Crystal & Case & Theory & Remark & Log10 of an upper bound on the rate constant in s⁻¹ (300 °C, in 100 Pa of N2) \\
\hline
gas-phase reaction Al(CH3CH(CH2)CH3)2(dmap) → Al(CH3NCH2CH(CH3)O)(CH3CH(CH2)CH3)2 + CH3 & dmap: 1-dimethylamino-2-propoxide & a collision-limit estimate on ωB97M-V//PBE0-D3(BJ) with Lindemann falloff & not checked against measurements & -9.9 \\
gas-phase reaction Al(C2H5)Cl2 → AlCl2 + C2H5 & - & a collision-limit estimate on ωB97M-V//PBE0-D3(BJ) with Lindemann falloff & not checked against measurements & -11.2 \\
gas-phase reaction CH3NCNCH3 → CH3NCN + CH3 & - & a collision-limit estimate on r2SCAN-D4//PBE0-D3(BJ) with Lindemann falloff & not checked against measurements & -6.0 \\
gas-phase reaction Ta((CH3)3CN)(N(CH3)2)3 → Ta(CH3C(CH3)N)(N(CH3)2)3 + CH3 & - & a collision-limit estimate on ωB97M-V//PBE0-D3(BJ) with Lindemann falloff & not checked against measurements & -7.9 \\